DFT results

[RPBE//r2SCAN+rVV10] non-crystalline SiO2 carrying 4.1 Si-CH3 moieties per nm², etch step (*O)3Si(CH3) + HCl(g) → (*O)2SiCl(CH3) + *OH (HCl breaking the Si-O back bond), at the Si atom initially coordinated to three O at 1.61, 1.64 and 1.66 Å and one C at 1.84 Å, breaking the 1.66 Å bond, 1.45 nm² supercell (remark: not checked against measurements; may include the release of crowding strain; one patch of a glass that a learned potential made; one site of one small amorphous model): ΔE_rxn from isolated reactants to product = -1.02 eV
[r2SCAN+rVV10] clean (110) surface of molybdenum, reaction Et2S → C4H9S* + H* (by C-H scission; Et2S = diethyl sulfide), supercell area of 1.12 nm² (remark: not checked against measurements): energy of the adsorbed products relative to the separated reactants, with surface annealing = -2.85 eV
[rev-vdW-DF2] surface reaction N(CH3)3(ads) + O(ads) → CH3N(CH2)CH3(ads) + OH(ads) on Ru(0001) (remark: not checked against measurements): reaction energy with each species adsorbed separately = 0.33 eV
[optB88-vdW//rev-vdW-DF2] the reaction IrF5* → IrF4* + F* on Ir(111) (remark: this method puts whole depositions too far uphill): reaction energy with each species adsorbed separately = -0.36 eV
[rev-vdW-DF2] SiCl(a) + H(a) → HCl(a) + Si(a) on W(110) (remark: not checked against measurements): reaction energy with each species adsorbed separately = 1.67 eV
[r2SCAN+rVV10] clean (111) surface of copper, reaction C2H3O2* → CH3* + CO2 at a full inhibitor layer of acetic acid (bound by AcOH → C2H3O2* + ½ H2; 6.7 per nm²), supercell area of 1.48 nm² (remark: this method missed its lab check on layers' densities and losses): reaction energy with products at infinite separation = 1.13 eV
[rev-vdW-DF2] the reaction CCHCHCCHCHC* → CCHCHCCHCC* + H* on Rh(211) (remark: not checked against measurements): reaction energy with each species adsorbed separately = 0.64 eV
[RPBE//r2SCAN+rVV10] Si(111) with every top Si atom bearing a single H, etch step (*Si)SiF3 + F2(g) → *SiF + SiF4(g) (F2 breaking the last Si-Si back bond; once the site has reacted with 2 HF), cell area 1.15 nm² (remark: not checked against measurements): overall reaction energy, separated reactants to separated products = -7.90 eV